Within HSE06@PBE, Rb4SiO4 (P-1) is found to have a calculated direct band gap of 4.353 eV. Within HSE, Hg3Cd2S5 (R3m) is found to have a calculated direct band gap of 0.883 eV. Within r2SCAN+D3(BJ), C6H4ClNO (P21) is found to have a calculated direct band gap of 0.901 eV. Within RS-DDH, AgYF4 (P4/mmm) is found to have a calculated direct band gap of 6.617 eV and a median optical transition energy E_med of 16.02 eV. ZrSn2Se6 (P-31c) (at the lattice parameters of ZrSn2S6) was studied in HSEsol, where its calculated direct band gap equals 0.889 eV. Within HSE06+D3(BJ), C12H4I4Te2S4 (P-1) is found to have a calculated direct band gap of 1.445 eV. Within RS-DDH, Ag2HfCl6 (R-3) is found to have a calculated direct band gap of 5.298 eV. Within HSE, ordered Ba0.5Sr0.5SnSe2 (P2/m) is found to have a calculated direct band gap of 1.608 eV. C22H24S4 (P-1) was studied in HSE06+D3(BJ) (remark: doubtful: the cell isn't fully relaxed), where its calculated direct band gap equals 2.659 eV and its harmonic mean of the directional hole effective masses equals 2.012 m₀. Within HSE, Cs2SnCl5Br (I4mm) (at the lattice parameters of Cs2GeCl5Br) is found to have a calculated direct band gap of 3.682 eV. Within r²SCAN, ordered SrPb2O2Br0.5Cl1.5 (P1) is found to have a calculated direct band gap of 2.871 eV. Within HSE, RhSbS (Pmn21) (+0.75% uniaxial strain along [100]) is found to have a calculated direct band gap of 1.583 eV. KSnAs (P63mc) (+1% biaxial strain in the (10-10) plane) was studied in r²SCAN, where its calculated direct band gap equals 0.689 eV. ordered GeS0.25Se0.75 (Pm) (uniaxially strained by +1% along [010]) was studied in PBE0, where its calculated direct band gap equals 2.319 eV. C9H8ClNO3 (P-1) was studied in evGW0@r2SCAN, where its calculated direct band gap equals 6.129 eV. Within TASK, RbAgC2 (P42/mmc) (at the lattice parameters of CsAgC2) is found to have a calculated direct band gap of 3.671 eV.